compound & symmetry & system & functional & D(E) averaged from about 0.4 eV below to about 0.4 eV above E$_F$ [states/eV per atom] \\
\hline
W$_3$TaS$_3$Se$_5$ & Pm & neutral Se$_{S}$ (site 1 of 3), supercell size: 24 atoms & GFN1-xTB (tight binding) & 0.376 \\
RhNb$_7$ & R$\bar{3}$m & neutral V$_{Nb}$ (site 2 of 3), supercell size: 32 atoms & hybrid DFT (HSE06) & 0.707 \\
ZnCaGe & P6$_3$/mmc & - & DFT (PBEsol) & 0.231 \\
Sn$_3$Pt$_2$RhLa$_3$ & P31m & neutral V$_{Sn}$, supercell size: 27 atoms & HISS & 0.354 \\
tetragonal yttrium dicarbide & I4/mmm & S$_{C}$, x_S = 3.12% & DFT (PBEsol) & 0.258 \\
Sn$_3$CuAg$_{11}$Sb & Pmm2 & neutral V$_{Sn}$ (next to 12 Ag), supercell size: 32 atoms & DFT (LDA) & 0.293 \\
TaC (tantalum carbide) & I4/mmm & with -1.6% equibiaxial strain applied parallel to (001) & r2SCAN+rVV10 & 0.282 \\
CaSn2P2 & R-3m & - & rev-vdW-DF2 & 0.133 \\
BiGaNi$_5$ & P4/mmm & Ge$_{Bi}$, 1 of 4 replaced & vdW-DF2 & 0.709 \\
WRu6Al5 & Cmmm & neutral W-on-Al antisite (site 3 of 3), 36-atom cell & DFT (r2SCAN) & 0.390 \\
ZnCu$_3$Au$_{12}$ & P4/mmm & neutral V$_{Au}$ (site 4 of 5), supercell size: 32 atoms & optPBE-vdW & 0.294 \\
Ru5Ni3 & P-6m2 & Ag substituting for Ru (site 2 of 3), 20% Ag & hybrid DFT (HSE06) & 0.748 \\
Pt$_4$RhTa$_5$ & P4/mmm & neutral Pt$_{Rh}$, supercell size: 40 atoms & DFT (PBEsol) & 0.618 \\
CoAl6Si2 & P-62m & Ge substituting for Si, 8.33% Ge & DFT (r2SCAN) & 0.240 \\
Ga$_3$MgCa$_4$ & P4/mmm & - & r2SCAN+SOC & 0.433 \\
MoZr$_{11}$Hf$_4$C$_8$N$_8$ & Fmm2 & - & DFT (PBEsol) & 0.269 \\